Calculated properties

BaLa<sub>2</sub>Co (space group R-3m) by PET-OMat-S (machine-learned potential) → bulk modulus 18 GPa
Mg<sub>3</sub>Zn<sub>4</sub>Se<sub>7</sub> (space group R3m) by r²SCAN → bulk modulus 58 GPa
V<sub>3</sub>Fe (space group Pm-3n) by PET-OMat-S (machine-learned potential) → bulk modulus 217 GPa
ZrAu3S4 (space group P-43m) by PET-OMat-S (machine-learned potential) → bulk modulus 33 GPa
MgZrCu (space group P4/nmm) by HSE06 → bulk modulus 69 GPa
Hf2FeSi (space group Cmcm) by MACE-MPA-0 (machine-learned potential) → bulk modulus 125 GPa
Mo<sub>2</sub>Ag<sub>2</sub>CoAl<sub>3</sub> (space group P4mm) by PET-OMat-S (machine-learned potential) → bulk modulus 136 GPa
Ta<sub>3</sub>Mo<sub>2</sub>Rh (space group P4/mmm) by SevenNet-l3i5 (machine-learned potential) → bulk modulus 235 GPa
FeMoSe<sub>4</sub> (space group P2/c) by PET-OMat-S (machine-learned potential) → bulk modulus 97 GPa
SrMnPtAs2 (space group F222) by MACE-MPA-0 (machine-learned potential) → bulk modulus 56 GPa
BiInS<sub>3</sub> (space group R3m) by rVV10 → bulk modulus 39 GPa
MnPtNi<sub>2</sub> (space group P4/mmm) by r²SCAN → bulk modulus 195 GPa